{"compound": "Rb3As7", "space_group": "R3m", "method": "HSEsol", "E_f [eV atom⁻¹]": -0.32}
{"compound": "Li3SrTaO5", "space_group": "P-1", "method": "r²SCAN", "E_f [eV atom⁻¹]": -2.70}
{"compound": "Rb2NaAu3Bi2", "space_group": "R3m", "method": "r2SCAN+rVV10", "E_f [eV atom⁻¹]": -0.36}
{"compound": "monoclinic H3B7O9", "space_group": "No. 5", "method": "GGA-PBE", "E_f [eV atom⁻¹]": -1.86}
{"compound": "trigonal sodium palladium hydride (Na2Pd3H9)", "space_group": "No. 164", "method": "r²SCAN", "E_f [eV atom⁻¹]": -0.18}
{"compound": "tetragonal silver copper fluoride (AgCuF3)", "space_group": "No. 140", "method": "r²SCAN", "E_f [eV atom⁻¹]": -1.55}
{"compound": "hexagonal intermetallic Lu5MoBi3", "space_group": "No. 193", "method": "r²SCAN", "E_f [eV atom⁻¹]": -0.33}
{"compound": "orthorhombic vanadium cobalt arsenide (VCoAs)", "space_group": "No. 62", "method": "r²SCAN", "E_f [eV atom⁻¹]": -0.44}